r2SCAN gives PdPbF6 (R-3m) a formation energy per atom of -1.94 eV atom⁻¹.
PET-OMat-S+D3(BJ) (machine-learned potential) predicts that CaMgBiI (No. 166) has a formation energy per atom of -1.04 eV atom⁻¹.
DD-r2SCANH gives rock-salt SrO (Fm-3m) (-0.8% biaxial strain in the (001) plane) a calculated band gap of 6.06 eV. In the lab, unstrained SrO (Fm-3m) shows a band gap of 5.7 eV.
PET-OMat-S (machine-learned potential) predicts that TaCu2Al (Fm-3m) has a cell volume per atom of 14.2 Å^3/atom.
r2SCAN predicts that GaAlAsSb (P3m1) has a formation energy per atom of -0.37 eV atom⁻¹.
HISS predicts that Mg2Mn3O8 (No. 186) (remark: doubtful: the cells may differ in a second way, such as a distortion that only some of them made, so their differences needn't come from the stated change) has a calculated band gap of 4.11 eV.
HSE06 gives orthorhombic perovskite lanthanum indate (uniaxially strained by -2.25% along [100], zero transverse strain) a calculated band gap of 4.51 eV.
MS2 gives YMgAl (Imma) (on the lattice of CaMgAl) a density of electronic states g(E) within roughly 0.2 eV on either side of the Fermi level of 0.809 states/eV per atom.
HSE06+D3 predicts that bismuth selenobromide (No. 11) (applied [010]–[100] shear of +2.25%) has a mean nearest-neighbour (NN) spacing of 2.888 Å, a shortest bond length from Br to its first coordination sphere of 3.059 Å and a longest Br–X distance (X = first-shell neighbor) of 3.102 Å.
AM05 predicts that Ga3NP2 (No. 44) has a cell volume per atom of 16.8 Å^3/atom.
HSE06 predicts that Hg2Mg3S4Se (No. 160) (remark: doubtful: it includes the strain energy of another functional's geometry) has a formation energy per atom of -1.00 eV atom⁻¹.
WC gives Zr4C3P (No. 221) a density of electronic states g(E) within roughly 0.4 eV on either side of the Fermi level of 0.241 states/eV per atom.
PBEsol gives Ba3Sr (No. 25) a formation energy per atom of 0.01 eV atom⁻¹.
r2SCAN predicts that aluminum nitride (No. 136) has an a of 5.282 Å, a lattice parameter c of 3.098 Å, a density of 3.150 g/cm3 and a mean nearest-neighbour (NN) spacing of 1.862 Å. In experiments on AlN (hexagonal, P63mc), the density is 3.255 g/cm³ (298 K).
PBEsol gives Nb4InSiC2 (No. 187) a cell volume per atom of 14.6 Å^3/atom.
HSE03 predicts that LaAuGa6 (No. 123) has a cell volume per atom of 20.0 Å^3/atom.
r2SCAN gives Nb3Pd2 (No. 139) (remark: without LO-TO splitting) a highest phonon wavenumber at q = 0 (without LO–TO splitting) of 235 cm^-1.
rVV10 predicts that vanadium ditelluride (No. 164) (applied [1-100]–[0001] shear of +3.6%) has a density of electronic states g(E) within roughly 0.2 eV on either side of the Fermi level of 0.879 states/eV per atom, an average electron speed at the Fermi level of 1.862 10⁵ m/s, a spin polarization around the Fermi energy of 74.33 %, a maximum spin magnetic moment on a single atom of 1.358 μ_B, an E_strained − E_unstrained of 1.603 meV atom⁻¹ and a shearing stress (τ) of 0.514 GPa.
PBEsol predicts that InGa4P5 (No. 160) has a K_0 of 80 GPa.
PBEsol predicts that Cs2ThIBr5 (No. 8) has a frequency of the highest optical mode at Γ in the computed cell of 184.1 cm^-1 and a mixing energy relative to Cs2ThI6 and Cs2ThBr6 in the P-3m1 structure of 3.430 meV atom⁻¹.
PBEsol predicts that PbRuTeO6 (P312) has a total magnetic moment per atom of 0.22 Bohr magnetons per atom.
r2SCAN predicts that InGaAs2 (No. 8) (biaxially strained by +0.75% in the (001) plane) has a cell volume per atom of 25.8 Å^3/atom.
r2SCAN gives Mg4Si3GeN8 (P1) (+2.4% uniaxial strain along [010]) a lowest q = 0 optical phonon frequency ν_opt (minus sign if imaginary) of 192.8 cm^-1, an ε_∞ (isotropic average) of 4.224 and an isotropically averaged refractive index n(λ → ∞) of 2.055.
LDA (VWN) predicts that KMg4SbBi2 (No. 123) (uniaxial strain ∥ [001]: +1.6%) has a calculated minimum direct energy gap of 0.718 eV.
BEEF-vdW predicts that Co2NiAl (P4/mmm) (at 3 GPa) has a cell volume per atom of 11.3 Å^3/atom.
PET-OMAD-S (machine-learned potential) gives IrAgZn4Si2 (No. 187) a C44 of 18.88 GPa, a Poisson's ratio (Hill) of 0.396, a longitudinal wave velocity of the polycrystalline aggregate of 4.350 km s⁻¹, a polycrystalline shear wave velocity of 1.804 km s⁻¹ and a Debye temperature from elastic constants of 245.5 K.
PBEsol predicts that TiGeO4 (No. 31) has a lowest q = 0 optical phonon frequency ν_opt (minus sign if imaginary) of 98.49 cm^-1.
PET-OMat-S (machine-learned potential) gives Co3Rh (No. 221) a G_H of 86.51 GPa, a Hill-averaged Young's modulus of 208.9 GPa, a C11 of 182.1 GPa, a C12 of 87.67 GPa, a C44 of 129.7 GPa and a Poisson's ratio (Hill) of 0.208.
WC predicts that GaAlBAs3 (No. 156) (remark: doubtful: the gap is so narrow that the bands may be inverted) has an electron effective mass m* of 0.09 m₀.
AM05 predicts that ScRhZn3Cd (No. 160) (remark: doubtful: the cell and its end members may not have kept one structure) has a mixing energy relative to ScRhZn4 and ScRhCd4 in the F-43m structure of 40.21 meV atom⁻¹.
r2SCAN gives CsNbOBrCl3 (P1) (on the lattice of CsVOBrCl3) a calculated band gap of 2.38 eV.
GFN1-xTB (tight binding) gives GaB3PAs3 (No. 8) a K_0 of 118 GPa.